Computed values

[PBEsol] molybdenum monocarbide (MoC) (No. 216): average DOS within approximately ±0.2 eV of the Fermi level = 0.600 states/eV per atom, Fermi-surface average of v_F = 3.922 10⁵ m/s
[LDA] molybdenum(IV) telluride (MoTe2), ultrathin sheet, +1.5% uniaxial strain in its plane, at right angles to a shortest lattice vector: average DOS within approximately ±0.2 eV of the Fermi level = 0.235 states/eV per atom, total energy per atom referenced to zero strain = 2.469 meV/atom, 2D uniaxial stress σ (positive in tension) = 1.255 N/m
[PBEsol] YHf2Zr (No. 25): average DOS within approximately ±0.2 eV of the Fermi level = 0.821 states/eV per atom, Fermi-surface average of v_F = 2.787 10⁵ m/s, polycrystalline shear modulus in the Voigt-Reuss-Hill approximation = 50.21 GPa, Young's modulus (Voigt–Reuss–Hill average) = 126.0 GPa, Poisson's ratio (Voigt–Reuss–Hill average) = 0.254, longitudinal wave velocity of the polycrystalline aggregate = 4.016 km/s
[LDA] ScVGe4 (F222), +1% biaxial strain in the (010) plane: average DOS within approximately ±0.2 eV of the Fermi level = 0.475 states/eV per atom
[PBEsol] BaCaNb2O6 (No. 123), +3.6% shear strain between [001] and [110]: average DOS within approximately ±0.2 eV of the Fermi level = 0.237 states/eV per atom, total energy per atom referenced to zero strain = 2.987 meV/atom, shear stress τ = 2.038 GPa
[r2SCAN+rVV10] TiMoAl2 (No. 123): average DOS within approximately ±0.2 eV of the Fermi level = 0.651 states/eV per atom
[SCAN] CoAl3 (No. 221), -2.4% uniaxial strain along [111]: average DOS within approximately ±0.2 eV of the Fermi level = 0.338 states/eV per atom
[LDA] Sr2RuTiO6 (No. 123): average DOS within approximately ±0.2 eV of the Fermi level = 0.386 states/eV per atom, spin polarization ratio near the Fermi energy = 8.51 %